Computed values

- sodium zinc oxide Na3Zn2O4 (Pnnm, no. 58): DFT (r2SCAN) density 3.96 g/cm^3, E_compound − E_competing phases 61 meV/atom, cohesion energy 3.38 eV atom⁻¹, density of states at the Fermi level 0.39 per eV per atom
- intermetallic Fe2Ga (Pnma, no. 62): DFT (r2SCAN) density 8.08 g/cm^3, E_compound − E_competing phases 26 meV/atom, cohesion energy 4.15 eV atom⁻¹, density of states at the Fermi level 0.41 per eV per atom
- Ag2HgSe4Si (I-42m, no. 121): DFT (r2SCAN) density 6.10 g/cm^3, E_compound − E_competing phases 16 meV/atom, cohesion energy 2.94 eV atom⁻¹
- V3GaC2 (P63/mmc): DFT (r2SCAN) density 6.31 g/cm^3, E_compound − E_competing phases -4 meV/atom, cohesion energy 5.95 eV atom⁻¹, density of states at the Fermi level 0.57 per eV per atom
- thallium thulium telluride TlTmTe2 (R-3m, no. 166): HSE06+D3 density 8.20 g/cm^3, E_compound − E_competing phases -50 meV/atom; vs experiment: density = 7.58 g/cm³ (α-NaFeO2 type, X-ray density)
- HfNbInC (P-3m1): DFT (r2SCAN) density 9.92 g/cm^3, E_compound − E_competing phases 13 meV/atom, cohesion energy 6.37 eV atom⁻¹, density of states at the Fermi level 0.26 per eV per atom
- PmCu (Cmcm): DFT (r2SCAN) density 7.54 g/cm^3, E_compound − E_competing phases 14 meV/atom, density of states at the Fermi level 0.76 per eV per atom
- BaAg2SiTe4 (I-42m): r2SCAN+rVV10 density 5.88 g/cm^3, E_compound − E_competing phases 16 meV/atom, cohesion energy 3.54 eV atom⁻¹
- intermetallic Sc12Ni5Bi (Immm, no. 71): DFT (r2SCAN) density 4.82 g/cm^3, E_compound − E_competing phases -11 meV/atom, cohesion energy 4.49 eV atom⁻¹, density of states at the Fermi level 0.81 per eV per atom
- BaCuTe2O7 (Ama2): DFT (r2SCAN) density 6.09 g/cm^3, E_compound − E_competing phases -22 meV/atom, cohesion energy 4.30 eV atom⁻¹
- barium manganese oxide Ba8Mn8O23 (Cm, no. 8): r2SCAN+U density 5.96 g/cm^3, E_compound − E_competing phases 14 meV/atom
- LaPS3 (Pna21): DFT (r2SCAN) density 3.86 g/cm^3, E_compound − E_competing phases 114 meV/atom, cohesion energy 4.58 eV atom⁻¹
- Tm5Co2Ag (I4/mcm): revTPSS density 10.31 g/cm^3, density of states at the Fermi level 0.71 per eV per atom
- Cu(CO3)(OH) (P63/m, no. 176): r2SCAN+rVV10 density 2.44 g/cm^3, E_compound − E_competing phases 96 meV/atom, cohesion energy 4.65 eV atom⁻¹
- CaY2Te4 (P2/m): r2SCAN+rVV10 density 5.06 g/cm^3, E_compound − E_competing phases 13 meV/atom, cohesion energy 4.73 eV atom⁻¹
- double perovskite NiO6Sr2W (I4/m, no. 87): DFT (r2SCAN) density 6.99 g/cm^3, E_compound − E_competing phases -35 meV/atom; vs experiment: NiO6Sr2W (tetragonal double perovskite, I4/m): density = 6.97 g/cm³ (powder, nanostructure, 292 K, X-ray density, nanocrystalline, 49 nm crystallites, XRD Rietveld refinement)
- C6H5N3 (P21/c, no. 14): DFT (r2SCAN) density 1.25 g/cm^3, E_compound − E_competing phases 175 meV/atom, cohesion energy 5.12 eV atom⁻¹
- half-Heusler GePtTi (F-43m, no. 216): r2SCAN+rVV10 density 10.05 g/cm^3, E_compound − E_competing phases -211 meV/atom, cohesion energy 5.99 eV atom⁻¹
- strontium zirconium nitride SrZrN2 (R-3m, no. 166): DFT (r2SCAN) density 5.89 g/cm^3, E_compound − E_competing phases -85 meV/atom, cohesion energy 5.82 eV atom⁻¹
- CaW3O9 (P21/m): DFT (r2SCAN) density 7.41 g/cm^3, E_compound − E_competing phases 22 meV/atom, cohesion energy 6.47 eV atom⁻¹, density of states at the Fermi level 0.18 per eV per atom
- bismuth scandium telluride BiScTe3 (R3m, no. 160): r2SCAN+rVV10 density 6.55 g/cm^3, E_compound − E_competing phases 23 meV/atom, cohesion energy 3.69 eV atom⁻¹
- BeN4Si2Zn (Pc, no. 7): DFT (r2SCAN) density 4.17 g/cm^3, E_compound − E_competing phases 31 meV/atom, cohesion energy 5.37 eV atom⁻¹
- LuRuGe2 (Pbam): DFT (r2SCAN) density 10.21 g/cm^3, E_compound − E_competing phases -25 meV/atom, cohesion energy 5.27 eV atom⁻¹, density of states at the Fermi level 0.39 per eV per atom
- weberite Ca2O7Sb2: DFT (r2SCAN) density 5.16 g/cm^3, E_compound − E_competing phases -79 meV/atom, cohesion energy 4.98 eV atom⁻¹